At the r2SCAN + transition-state theory with a kT/h prefactor level, normal O site near the interface of an amorphous Al$_{2}$O$_{3}$ film on amorphous InGa$_{3}$Zn$_{2}$O$_{8}$ (3.9 Å into the amorphous InGa3Zn2O8 from interface 2, total charge +1, reaction: O-H → H on another O, sought towards the channel's middle) (remark: one path at one site in one model; not checked against measurements) shows a zero-point-corrected log10 of the reverse reaction rate in s⁻¹ at 125 °C of 3.7 and a zero-point-corrected log10 of the reverse reaction rate in s⁻¹ at 400 °C of 7.7. At the HSE06 + transition-state theory with a kT/h prefactor level, oxygen vacancy near the a-HfO$_{2}$/a-Al$_{2}$O$_{3}$ interface (1.9 Å into the amorphous HfO2 from interface 1, total charge 0, reaction: the O vacancy + H2 → 2 H on its cations) (remark: one path at one site in one model; not checked against measurements) shows a zero-point-corrected log10 of the reverse reaction rate in s⁻¹ at 125 °C of -4.3 and a zero-point-corrected log10 of the reverse reaction rate in s⁻¹ at 400 °C of 3.0.